Computed values

Task: estimate the LDA result for W2SSe3 (P-3m1).
Answer: calculated VBM–CBM gap 0.5 eV

Task: estimate the HSE06 result for ordered Ga0.5Al0.5Sb (R3m).
Answer: calculated VBM–CBM gap 0.8 eV

Task: estimate the rSCAN result for ZrTaWC3 (P-3m1) (-2.4% uniaxial deformation along [1-100], cell otherwise fixed).
Answer: calculated VBM–CBM gap 0.0 eV

Q: What does PBE give for Cu2NiSn (F-43m) (at 5 GPa)?
A: The calculated VBM–CBM gap is 0.0 eV.

Q: What does PBEsol give for Ti3Ta3C4Si2 (P3m1)?
A: The calculated VBM–CBM gap is 0.0 eV.

Task: estimate the HSE06@PBE result for ordered In0.5Ga0.5P (Cm).
Answer: calculated VBM–CBM gap 1.9 eV
Experimentally, In0.5Ga0.5P (phase not stated) has a band gap of 1.8 eV.

Q: What does LDA give for YGaAlN3 (P3m1) (cell parameters taken from YScAlN3)?
A: The calculated VBM–CBM gap is 1.0 eV.

Task: estimate the PBE result for ScGaAl2N4 (Pm) (+1.8% shear strain between [001] and [010]).
Answer: calculated VBM–CBM gap 3.1 eV

Task: estimate the HSE06@PBE result for K2BaMgP2O8 (P-3m1) (-1.5% biaxial strain in the (0001) plane, other dimensions held).
Answer: calculated VBM–CBM gap 7.5 eV

Q: What does r2SCANh give for Lu2O3 (P-3m1) (cell parameters taken from La2O3)?
A: The calculated VBM–CBM gap is 4.1 eV.
Experiment gives unstrained Lu2O3 (Ia-3) a band gap of 5.5 eV.

Task: estimate the LDA result for Hf2CO (R-3m).
Answer: calculated VBM–CBM gap 0.0 eV

Q: What does GW (G0W0@PBE) give for rocksalt RbCl (Fm-3m)?
A: The calculated VBM–CBM gap is 7.9 eV.
As measured, RbCl (Fm-3m) has a band gap of 8.2 eV (NaCl type).